Calculated properties

* single Ru adatom at a type-A step edge (square microfacet) of Ru(0001) with every third edge atom replaced by Zn: PBEsol (remark: the same calculation in r2SCAN+rVV10 missed its lab check on barriers; the adatom is metastable, as it's lower once it enters or rearranges the surface; the added element's arrangement is assumed) excess energy of the exchange-descent transition state over the terrace-diffusion transition state 0.007 eV
* Ge(100)-(2×1):H with one H bonded to each Ge of every dimer, band of the symmetric C-H stretch of CH3 bonded to C (one mode per cell) at the reacting site after the step Ge-H* + Hf(NEtMe)4 → Ge-NEtMe* + HfH(NEtMe)3, lateral cell size 1.3 nm²: PBEsol (remark: not checked against measurements; the product may have lower forms; rough, from few k-points) total in-plane IR intensity per cell (both components added) 8.5 km/mol
* borosilicate glass with an atomic ratio B:Si = 4:15 (modeled as Si₃₀B₈O₇₂), reaction Si-O + NH3 → Si-NH2 + H-O of one molecule with one Si-O bond, lowest among the bonds of this kind examined: PBE0-D3(BJ) on r2SCAN+rVV10 geometries (remark: barely checked against measurements; the glass is a bond-switching model; probably about 0.2 eV too low, to judge by coupled cluster on molecules) transition-state energy relative to the gas-phase molecule and pristine glass 0.30 eV
* monoclinic hafnium oxide (#14), Si–Li defect pair (Si(Hf)–Liᵢ), charge 0, spin 1/2, about C1 symmetry, nucleus: O with 1 Si at 1.64 Å and 2 Hf at 2.10 to 2.18 Å, 1.64 Å from the atom with the most spin: DD-PBE0 on HSE06 geometries (remark: this charge is never the stable one) isotropic ¹⁷O hyperfine constant A_iso -40.9 MHz, A_dip(¹⁷O) (A∥ = A_iso + 2A_dip) -9.52 MHz, ¹⁷O quadrupole coupling constant -2.86 MHz, Voronoi spin population of the atom 0.054 electrons
* bixbyite indium oxide, Al–Mo defect pair (Al(In)–Mo(In)), charge +2, spin 1/2, on the In site with 6 O at a mean 2.18 Å and the In site with 6 O at a mean 2.19 Å, about C1 symmetry, nucleus: In with 6 O at 2.15 to 2.42 Å, 3.43 Å from the atom with the most spin: PBEsol on HSE06 geometries (remark: rough, as it's sensitive to the k-mesh; the isotropic part lacks core polarization) isotropic hyperfine coupling constant a_iso for ¹¹⁵In 38.5 MHz, anisotropic ¹¹⁵In hyperfine interaction constant b (A∥ = a + 2b) 0.73 MHz
* MgZnO2 (Pmc21) with In on 12.5% of the Zn sites (2.6×10²¹ cm⁻³), ordered alloy, periodic array of neutral dopants, at the undoped r2SCAN lattice, no spin-orbit coupling: r²SCAN (remark: not checked against measurements) Fermi level referenced to the CBM in the charged, jellium-compensated undoped cell with as many conduction electrons 1.576 eV
* reaction Ir(C2H4)2(Cp)* → Ir(C2H4)2* + (Cp)* on Ir(211) precovered with 1.6 (Cp) per nm², simulation cell of 1.82 nm² in the surface plane: rev-vdW-DF2 (remark: this method missed its lab check on clean surfaces' barriers; the barrier may be too high, as the path starts above the reactants' lowest state; the saddle has no imaginary mode on a rigid slab) transition-state energy relative to the gas-phase reactant -2.67 eV, transition-state energy relative to that on the clean surface, both referenced to the gas phase 2.23 eV
* N dangling bond plus added F (two Si back-bonds) near the Si₃N₄/GaN polar-face interfaces, a-Si₃N₄/GaN(0001) Ga-face, interface 1, 5.4 Å into the a-Si₃N₄: HSE06 (remark: one site in one model; the site was built around H, so may be tight; a lower structure may be missing; the passivant doesn't stay bonded at the defect; the defect moves or rebonds away from this site; not checked against measurements) E_b (>0 bound) vs. interstitial F at 4.7 Å in a-Si₃N₄, E_F at mid-gap of GaN 0.17 eV, F binding energy (positive if bound) relative to interstitial F 4.7 Å into amorphous Si₃N₄, Fermi level at the CBM of GaN -0.68 eV
* fluorine substituting for oxygen in amorphous gallium zinc oxide with Ga:Zn = 5:1, on a threefold-coordinated O site with Ga neighbors at 1.82, 1.84 and 1.95 Å in the pristine host: r²SCAN (remark: a learned potential made the glass; not checked against measurements; one site in one model; one of its charges may have a lower form; may include the glass's own relaxation; the ion has left its site, so it's more like an interstitial near a neutral vacancy; includes a lasting rearrangement of the glass) trap depth E_c − E_t (1+/1−) -0.54 eV
* SF₆ on a GaN(0001) slab with NH₂ on three out of four top Ga atoms and NH₃ on the others, adsorbed without dissociation, 0.95/nm²: r2SCAN+rVV10 (remark: the slab has an unscreened polarization field) surface deformation energy 0.00 eV, ΔE_def of the adsorbate 0.00 eV, E_int between the deformed adsorbate and surface -0.25 eV, adsorption energy contribution from nonlocal vdW correlation -0.19 eV
* beta-Si3N4 (P63/m), C on Si's site next to Ti on Si's site, charge -3, spin 1/2, about C1 symmetry, nucleus: Ti with 4 N at 1.91 to 2.07 Å, part of the defect and with the most spin: PBEsol on HSE06 geometries (remark: transition-metal guests' couplings missed their lab check; much of the isotropic part may be the PAW potential's error; the orbital term is left out, and may be large) isotropic HFCC of titanium-47 34.3 MHz
* reaction Si2H6* → SiH3SiH2* + H* on Si-terminated MnP-type RhSi(011) (axes b < a < c) precovered with 4.4 PF3 per nm², simulation cell of 1.58 nm² in the surface plane: rev-vdW-DF2 Si-H bond length in the transition state (breaking bond) 1.80 Å, abs(ν_imag) at the TS, rigid slab 83 cm⁻¹, q_Bader(ads) at the TS 0.21 e, ΔZPE‡ (forward) -0.04 eV
* diffusion of the interstitial F in bulk CoSi2: PBEsol (remark: the same calculation in r2SCAN missed its lab check; some host atoms leave their sites in the lowest form) E_m 1.47 eV
* bare Mo(110), band of the antisymmetric N-H stretch of NH2 bonded to Mo and N (one mode per cell) at the reacting site after the step N2H4 → NHNH2* + H* (N2H4 dissociates at a bond to H), 1.1 nm² cell: r2SCAN+rVV10 (remark: the product may have lower forms) average length of the bonds undergoing the stretching vibration 1.020 Å, Cartesian IFC between the bonded atoms in the bond direction 38.3 eV/Å²
* hydroxylated (101) surface of α-cristobalite SiO₂, 4.9 OH nm⁻², all single silanols, reaction O-W(NtBu)2(NMe2)* + O3 → O-W(NtBu)2(NMeCH2-OOOH)* (oxidant's insertion; following O-H* + W(NtBu)2(NMe2)2 → O-W(NtBu)2(NMe2)* + HNMe2; the grafted W is bonded to one O of the surface), 1.63 nm² slab cell: r2SCAN+rVV10 (remark: an electron probably moves on adsorption; the surface has already gained unpaired spins) ZPE(TS) − ZPE(adsorbed state) -0.15 eV, ΔZPE_ads before reaction 0.05 eV
* bare GaAs(110), etch step PF3(g) → F (on 1 Ga) + PF2 (on 1 As) (PF3 breaking its P-F bond), 1.35 nm² cell: RPBE//r2SCAN+rVV10 (remark: not checked against measurements) energy barrier from the adsorbed reactants to the transition state 0.78 eV, transition-state energy relative to the separated reactants 0.94 eV, reverse barrier height 0.44 eV, overall reaction barrier, taken as the greatest climb from any state to one after it 0.94 eV
* CdTe (F-43m) with Sb on 6.25% of the Te sites (9.0×10²⁰ cm⁻³), periodic array of neutral dopants, at the undoped r2SCAN+rVV10 lattice, no spin-orbit coupling: LAK on r2SCAN geometries (remark: not checked against measurements) mean energy of the Sb p level in the valence band above the valence band edge -0.42 eV, bottom of the Sb p level in the valence band (above the valence band edge) -0.59 eV, top of the antimony p level in the valence band, referenced to the valence band top -0.18 eV, Sb p level filling (valence band) 98 %, share on Sb of the Sb p level in the valence band 32 %
* V_N near the interfaces of SiO₂ on polar-terminated GaN, depth 3.2 Å in GaN, interface 2 = N-polar (0001̄) GaN meeting SiO₂, 4 Ga nearest neighbours: r²SCAN (remark: one site in one model; the same calculation in HSE06 missed its lab check) Hubbard U of the defect level, U_eff, with q = 0 as the middle charge state -0.03 eV
* the gas-phase silylation MoI4 + Si2H6 → Mo(SiH3)I3 + SiH3I: PBE0-D3(BJ) on a saddle from the learned potential OrbMol-v2 (remark: not checked against measurements; DFT didn't confirm this saddle) E(TS) − E(separated reactants), triplet path 69.2 kJ/mol
* bare NiAl(110), ordered monolayer of the carboxylic acid C13H23F3O2 (R-COOH → RCOO* + ½ H2, R = 12,12,12-trifluorododecyl), 3.46 molecules per nm², 2 per cell: r2SCAN+rVV10 on rev-vdW-DF2 geometries (remark: this kind of calculation missed its lab check; such changes were mostly too negative) coating-induced work function change -1.08 eV
* fully OH-covered Si-face 4H-SiC(0001) surface (one OH on each surface Si), gain peak (mostly the O-H stretch of hydrogen-bonded OH bonded to Si; the higher in wavenumber of 2 such) in the infrared difference spectrum (after less before, reacting groups only, field normal to the surface, 20 cm-1 line width) of the step O-H* + Hf(NMe2)4 → O-Hf(NMe2)3* + HNMe2, lateral cell size 1.0 nm²: r2SCAN+rVV10 (remark: an idealized termination; the product may have lower forms) harmonic frequency ω 3477 cm⁻¹
* As vacancy near the interface of Al₀.₂₅Ga₀.₇₅As strained in-plane to the GaAs(001) lattice, 3.5 Å into the GaAs from interface 1, site bonded to 4 Ga: HSE06 (remark: one site in one model; a metastable level; the defect moves or rebonds away from this site; not converged with the cell's size; this method missed its lab check) E_T,vert(-2→-3) − E_V(GaAs) 0.99 eV, reorganization energy in the final charge state, q = -2 → -3 0.27 eV, E_T,vert(-3→-2) − E_V(GaAs) 0.57 eV, reorganization energy in the final charge state, q = -3 → -2 0.15 eV, ΔQ (-2/-3) 3.5 amu^½ Å
* dimolybdenum carbide (#60), S at an interstitial site (Sᵢ), other low-energy geometry: S_C with the ejected host C off-lattice, S–Mo coordination number 6, S offset 0.06 Å from the nearest ideal C site: r²SCAN S Bader charge -1.21 e, sulfur atomic volume V from Bader partitioning 13.8 Å³
* beta-Ga2O3 (C2/m), Be on Ga's site next to a vacancy of O, charge 0, spin 1/2, on the Ga site with 4 O at a mean 1.84 Å and the O site with 3 Ga at a mean 1.91 Å, about Cs symmetry, nucleus: Ga with 5 O at 1.93 to 2.07 Å, with the most spin, mean of 2 alike: HSE06 (remark: this charge is never the stable one; the isotropic part lacks core polarization) ⁶⁹Ga principal hyperfine coupling constant (smallest in magnitude) 1171 MHz, intermediate-magnitude principal value of the ⁶⁹Ga hyperfine tensor 1172 MHz, principal value of A(⁶⁹Ga) with the greatest magnitude 1270 MHz
* gas-phase proton-transfer reaction Mo(CH₂CHCH₂)₄ + HI → Mo(CH₂CHCH₂)₃I + CH₃CHCH₂: PW6B95-D3(BJ)//ωB97X-D3(BJ) (remark: the same calculation in ωB97M-V missed its lab check on transition metals' reaction enthalpies) heat of reaction ΔH at 298 K -73.7 kJ/mol
* anatase TiO₂ supercell of 16 formula units with 1 Dy substituting for Ti and 1 F for O, most stable configuration found, fully relaxed cell: PBEsol (remark: the same calculation in r2SCAN+rVV10 missed its lab check; the rutile cell can't hold a distortion that may lower it; these methods wrongly put other TiO2 phases below rutile) energy difference ΔE relative to the rutile structure -65.8 meV per formula unit
* alpha-Al2O3 (R-3c), Mo on Al's site, charge 0, spin 3/2, about C3 symmetry, nucleus: Al with 6 O at 1.84 to 1.98 Å, 3.53 Å from the atom with the most spin, mean of 3 alike: DD-PBE0 on HSE06 geometries ²⁷Al C_Q 2.28 MHz, Voronoi spin population of the atom 0.003 electrons
* wz-AlN:Ca,Sn with 25% Ca and 25% Sn as percentages of all cation sites, stress-free, Al₂₄Ca₁₂Sn₁₂N₄₈ SQS supercell, one configuration, monodomain: r²SCAN (remark: not checked against measurements) elastic modulus C11 234 GPa, elastic modulus C12 109 GPa, elastic modulus C13 97 GPa, elastic modulus C33 217 GPa, elastic modulus C44 68 GPa
* amorphous phase of SrTiO₃, reaction Sr-O + H2 → Sr-H + H-O of one molecule with one Sr-O bond, attack at Sr in 8-fold O coordination, breaking a typical 2.36 Å bond to O, which has 1 Ti and 3 Sr nearest neighbors and bond angles of 102°, 110° and 118° with that bond: PBE0-D3(BJ) on r2SCAN+rVV10 geometries (remark: not checked against measurements; a learned potential made the glass; the search is unsure in glasses with a metal) energy of the unreacted molecule adjacent to the bond vs. the isolated molecule and guest-free glass 0.03 eV
* the gas-phase abstraction Pt(CH3)2(cod) + Br → Pt(cyclo[CH2CH2CHCHCH2CHCHCH])(CH3)2 + HBr, cod: 1,5-cyclooctadiene: ωB97X-D3(BJ) internuclear separation of the reacting C–H bond in the first reactant 1.11 Å, Mayer bond order of the reacting C-H bond in the first reactant 0.94, Hirshfeld charge of Pt in the first reactant 0.36 e, Hirshfeld charge q(C) at the first reactant's reaction site -0.07 e
* aqueous oxidation of the Si-As bond of SiH2(OH)-AsH2 (a cluster model of arsenic-doped silicon) by ClO⁻, single-step oxidation in 1 M etchant, 3 extra water molecules treated explicitly: ωB97M-V/C-PCM//B3LYP-D4 (remark: this method missed its lab check; only the oxidant's O transfer was searched, and its Cl transfer may be much faster) overall free-energy barrier ΔG‡ (25 °C, largest climb from the reactants or any earlier minimum) 34.2 kJ/mol, log10 of the pseudo-first-order Eyring rate constant per bond in s⁻¹ at 25 °C and 1 mol/L etchant 6.8
* gas-phase dissociative ionization e⁻ + InCl2(iPr-amd) → InCl(iPr-amd) + Cl⁺ + 2 e⁻, iPr-amd: N,N'-diisopropylacetamidinato: r2SCAN-D4//ωB97X-D3(BJ) (remark: not checked against measurements) thermodynamic threshold energy at 0 K 17.04 eV